{"compound": "amorphous InGaZnO4 surface at a coverage of 6.9 OH per nm²", "system": "O atom (in C2H6GaO; bonded to H and Ga, and to Ga of the surface) of the adsorbed product of the step O-GaEt2* + H2O → O-GaEt(OH)* + C2H6 (earlier: GaEt3 binds at O-H and loses Et as C2H6), coverage 0.86 per nm²", "method": "r²SCAN ΔSCF on r²SCAN+rVV10 geometries", "remark": "not checked against measurements; one small patch, and a learned potential made the glass; the surface is metastable, as it has a lower form; the product may have lower forms", "O 1s binding energy shift relative to O bonded to 2 H in gas-phase H2O [eV]": -2.23, "O 1s binding-energy shift excluding final-state relaxation, relative to O coordinated to 2 H in gaseous H2O [eV]": 0.68, "O 1s final-state shift (screening part only) vs. O bonded to 2 H in H2O(g) [eV]": -2.91}